Calculated properties

derived from AMSET without the carriers' screening of phonons (r²SCAN's bands fitted to HSE06's, with spin-orbit coupling), and from the phonons' Boltzmann equation (r²SCAN+rVV10) predicts that Li5InS4 (space group Pmmn) has a peak figure of merit with electrons at 600 K for the lattice scaled from 300 K of 0.063.
derived from AMSET without the carriers' screening of phonons (r²SCAN's bands fitted to HSE06's, with spin-orbit coupling), and from the phonons' Boltzmann equation (r²SCAN) predicts that Cu₂MgSiSe₄ (space group Pmn2₁) has a peak figure of merit with electrons at 600 K for the lattice scaled from 300 K of 0.191.